First-principles data

crystal & space group & system & functional & remark & maximum zone-center phonon frequency (no LO-TO splitting) [1/cm] \\
\hline
Ag$_2$InGaSe$_2$Te$_2$ & C2 & - & r2SCAN & without LO-TO splitting & 223 \\
Ni$_2$AuCd intermetallic & P4/mmm & -1% uniaxial strain along [100] & BEEF-vdW & without LO-TO splitting & 206 \\
Ag$_2$CuSbTe$_4$ & I$\bar{4}$2m & +2% uniaxial strain along [100] & LDA & without LO-TO splitting & 185 \\
wolframite-type ScTaO$_4$ & - & -3% uniaxial strain along [010] & PBEsol & without LO-TO splitting & 823 \\
Pt4ZnGa3Ge4 & P-43m & - & r2SCAN & without LO-TO splitting & 198 \\
ZrPtGa$_5$ intermetallic & P4/mmm & - & PBEsol & without LO-TO splitting & 235 \\
HgSc4As4Se & R3m & uniaxial strain ∥ [11-20]: +1.5% & PBEsol & without LO-TO splitting & 294 \\
ScInAl2N4 & C2/m & +0.8% biaxial strain in the (100) plane & PBEsol & without LO-TO splitting & 641 \\
LiBC4P4 & P-43m & - & HSE06 & without LO-TO splitting & 1530 \\
beta1-Ni$_3$Si & - & +1% uniaxial strain along [110] & GFN1-xTB (tight binding) & without LO-TO splitting & 159 \\
Cu$_2$GeSSe$_2$ & Imm2 & - & r2SCAN & without LO-TO splitting & 291 \\
Mo$_2$Ru$_3$Al intermetallic & Cmmm & - & SevenNet-l3i5 (machine-learned potential) & without LO-TO splitting & 237 \\
WNbAl$_{10}$ intermetallic & P312 & - & PET-OMat-S (machine-learned potential) & without LO-TO splitting & 372 \\
MgRh5 & R32 & +2.4% biaxial strain in the (0001) plane & r2SCAN & without LO-TO splitting & 331 \\
Pd3Ag & Pm-3m & -2.25% biaxial strain in the (001) plane, other dimensions held & HSE06 & without LO-TO splitting & 233 \\
In$_5$P$_2$As$_2$Sb & R3m & - & PET-MAD-S 1.6 (machine-learned potential) & without LO-TO splitting & 322 \\
ZrTaN$_2$ (zirconium tantalum nitride) & P$\bar{3}$m1 & - & optB88-vdW & without LO-TO splitting & 482 \\
Hg4ZnS3Se2 & R3m & - & PET-OMAD-S (machine-learned potential) & without LO-TO splitting & 308 \\
La$_3$ZnIn$_2$ intermetallic & P4/mmm & +2.25% biaxial strain in the (001) plane, other dimensions held & PET-MAD-S 1.6 (machine-learned potential) & without LO-TO splitting & 107 \\
In2S2Se & R-3m & - & LDA & without LO-TO splitting & 277 \\
Cd2Hg3S3Se2 & Imm2 & +1.2% biaxial strain in the (001) plane & PET-OMat-S (machine-learned potential) & without LO-TO splitting & 241 \\
GaBrCl$_2$ & P1 & - & HSE06+D3 & without LO-TO splitting & 301 \\
CuBC4N4 & P-43m & -1.5% uniaxial strain along [001] & MACE-MPA-0 (machine-learned potential) & without LO-TO splitting & 2289 \\
GeAs$_4$STe$_6$ & P$\bar{3}$m1 & - & rVV10 & without LO-TO splitting & 211 \\